Calculated properties

crystal	symmetry	system	theory	remark	result
Na2TlAs (sodium thallium arsenide)	P2_1/m, No. 11	neutral sodium self-interstitial (Na_i), 32-atom simulation cell	DFT-HSE06	doubtful: the cells may differ in a second way, such as a distortion that only some of them made, so their differences needn't come from the stated change	computed maximum bandgap in the neighbourhood of the Fermi energy 0.474 eV
Al4As4SeZn(11-20) surface	R3m, No. 160	thickness t = 6.0 Å	DFT-HSE06	-	surface energy σ 0.77 J/m²
Ni-Pd-In-Sn compound Ni3Pd3InSn	Pm, No. 6	-	MACE-MPA-0 (machine-learned potential)	-	V/N 14.8 Å^3/atom
S2Se4Sn2Ti	P-3m1, No. 164	substitutional chlorine impurity at the selenium site (ClSe) (next to 3 Ti), 1-in-16 replacement	B3LYP	-	computed maximum bandgap in the neighbourhood of the Fermi energy 0.606 eV; computed E_gap (HOMO-LUMO) 0.000 eV
Hf6NO	R-3	-	SevenNet-l3i5 (machine-learned potential)	without LO-TO splitting	top zone-centre optical mode 333 1/cm
LaNi2GeSb	P4/nmm	(110) surface, 4.3 Å film	DFT-r2SCAN	-	average nearest-neighbor distance ⟨dNN⟩ 2.490 Å; film thickness (nucleus to nucleus) 2.872 Å; closest atom–atom distance 2.381 Å
AlAs4In7P4	Cmm2, No. 35	neutral arsenic vacancy (VAs) (next to 4 In), 32-atom cell, μi = μi(pure element)	r2SCAN+D3(BJ)-ATM	-	ΔEf 2.94 eV
YAg2Si2 (yttrium silver silicide)	I4/mmm, No. 139	-	MS1	-	density of states N(E) averaged over approximately EF ± 0.4 eV 0.220 states/eV per atom
BaGeP2(110) surface	I-42d, No. 122	thickness t = 10.2 Å	DFT-HSE06	-	VBM depth below vacuum 4.46 eV
ordered Mg0.4Cd0.6S	Imm2, No. 44	neutral cadmium vacancy (VCd) (site 1 of 2), 30-atom simulation cell	DFT-PBEsol	doubtful	total spin moment per cell 0.114 μB; max. atomic spin moment ms 0.029 μB
Sr2FeO3 (strontium iron oxide)	Immm, No. 71	(010) facet, thickness t = 7.6 Å	r2SCAN+rVV10	-	magnetic moment 0.67 μB per atom
In3Te2 (indium telluride)	-	(11-20)-oriented film, thickness ≈ 9 Å	DFT (LDA)	-	work function φ 4.40 eV
Ni2BiSbAsP	P21	-	SCAN	doubtful: it includes the strain energy of another functional's geometry	mixing energy relative to Ni2BiSbAs2 and Ni2BiSbP2 in the P21 structure 11.34 meV atom⁻¹
BiLaO2Te	P2_1/m, No. 11	-	DFT-r2SCAN	-	direction-averaged hole mass mh (harmonic mean) 0.510 m₀
Cl6KMgSb	P312, No. 149	-	DFT-PBEsol	-	electron effective mass m* 1.22 m₀
Mo-W-Ir-Ni compound Mo3W3Ir4Ni2	Imm2, No. 44	-	DFT-HSE06	doubtful: it includes the strain energy of another functional's geometry	E_form 0.02 eV atom⁻¹
ordered Hf0.25Zr0.75Bi	Pmmn, No. 59	neutral antisite hafnium on the zirconium sublattice (HfZr) (next to 6 Bi, 2 Hf and 2 Zr), 32-atom cell, μi = μi(pure element)	DFT-r2SCAN	-	ΔEf 0.46 eV
Ti2ZnSb3	P-4m2	neutral Sb vacancy (5-fold site), 24-atom cell	DFT-r2SCAN	-	mean outward relaxation of the nearest neighbours around the defect 0.123 Å; greatest distance moved by any host atom 0.169 Å
Al3As2InP2	R3m, No. 160	-	DFT-HSE06	-	lattice parameter a 4.020 Å; lattice parameter c 39.37 Å; calculated density 3.684 g/cc; average nearest-neighbor distance ⟨dNN⟩ 2.415 Å; closest atom–atom distance 2.356 Å
MgCoGe (magnesium cobalt germanide)	P4/nmm, No. 129	(100) facet, thickness t = 9.6 Å	DFT-r2SCAN	-	computed band gap 0.00 eV
Au2Zn3	Fdd2	(010) surface, 13.2 Å film	DFT-HSE06	doubtful	density of states N(E) averaged over approximately EF ± 0.2 eV 0.218 states/eV per atom
Ca3WN3 (calcium tungsten nitride)	P6_3/m, No. 176	(0001) facet, thickness t = 7.5 Å	PET-MAD-S 1.6 (machine-learned potential)	-	surface energy σ 0.80 J/m²
HgMnF6 (mercury manganese fluoride)	R-3, No. 148	neutral mercury vacancy (VHg), 32-atom simulation cell	PBEsol+DMFT	-	largest long-lived d-shell local moment in the paramagnetic state 2.943 μB; largest unscreened (instantaneous) d-shell local moment 3.106 μB
CFFrO3Pb	P-6m2, No. 187	neutral fluorine self-interstitial (F_i), 28-atom cell, μi = μi(pure element)	DFT-HSE06	doubtful: it includes the strain energy of another functional's geometry	ΔEf 0.13 eV